1. orthorhombic K2PdBrCl3 (Amm2, #38): r2SCAN+rVV10 root-mean-square displacement of K along one axis at 298 K 0.160 angstrom, root-mean-square displacement of Pd along one axis at 298 K 0.134 angstrom, root-mean-square displacement of Br along one axis at 298 K 0.154 angstrom, root-mean-square displacement of Cl along one axis at 298 K 0.153 angstrom
2. orthorhombic Bi2Ga4O9 (Pbam, #55), free carriers (electrons): r2SCAN + spin-orbit coupling thermopower S with 1e+18 carriers/cm³ at 900 K -628 μV/K, thermopower S with 1e+19 carriers/cm³ at 900 K -430 μV/K, thermopower S with 1e+20 carriers/cm³ at 900 K -241 μV/K, thermopower S with 1e+21 carriers/cm³ at 900 K -90 μV/K
3. tetragonal Rb5Fe3O6 (I-42d, #122): r2SCAN+U and HSE06 static dielectric constant 10.6
4. orthorhombic YAsS3 (Ama2, #40): r2SCAN+rVV10 and r2SCAN mean longitudinal optical phonon energy 37 meV
5. Ba3AlAs3 (Cmce), at 600 K: r2SCAN+rVV10 force from third-order IFCs as % of that from second-order IFCs at classical thermal displacements 29, four-phonon share of heat-carrying phonon scattering in per cent 10, off-diagonal contribution to lattice thermal conductivity in percent 30
6. orthorhombic Cu2HgSiSe4 (Pmn2_1, #31), 300 K: r²SCAN upper cut-off frequency enclosing 50% of the integrated spectral thermal conductivity κ(ω) 22 cm-1, upper cut-off frequency enclosing 90% of the integrated spectral thermal conductivity κ(ω) 71 cm-1
7. tetragonal Ca12Al14O33 (I-4, #82): r²SCAN electronic part of the relative permittivity (ε_el) 2.68, index of refraction 1.64, optical anisotropy Δn 0.006, sub-gap reflectivity R 0.058, electronic polarisability 73.5 Å³ per formula unit, ω_LO,max 935 cm-1; vs observed: Ca12Al14O33 (cubic, I-43d): refractive index = 1.608 (at 589 nm, may contain some hydroxyl)
8. orthorhombic Ba2MgSnS5 (Cmc2_1, #36), 300 K: r2SCAN+rVV10 a-axis lattice thermal conductivity 1.7 W m⁻¹ K⁻¹, LTC along the b-axis 0.62 W m⁻¹ K⁻¹, c-axis lattice thermal conductivity 0.74 W m⁻¹ K⁻¹
9. triclinic C8HCsN4O2 (P-1, #2): r2SCAN+rVV10 (remark: without LO-TO splitting) highest-frequency Γ mode without LO–TO splitting 3173 cm-1
10. trigonal MgTa2O6 (P321, #150), 600 K: r²SCAN frequency ω at which the normalized cumulative κ_L of 100 nm grains reaches 50% 67 cm-1, frequency ω at which the normalized cumulative κ_L of 100 nm grains reaches 90% 226 cm-1
11. two-layer pseudowollastonite (CaSiO3), free carriers (electrons): r2SCAN + spin-orbit coupling maximum PF/τ at 300 K 2.9 ×10¹⁰ W/(m K² s), maximum PF/τ at 600 K 8.0 ×10¹⁰ W/(m K² s), maximum PF/τ at 900 K 14 ×10¹⁰ W/(m K² s)
12. monoclinic Zn2Sn2Sb3As (C2, #5), 600 K: r2SCAN+rVV10 upper cut-off frequency enclosing 50% of the integrated spectral thermal conductivity κ(ω) 32 cm-1, upper cut-off frequency enclosing 90% of the integrated spectral thermal conductivity κ(ω) 79 cm-1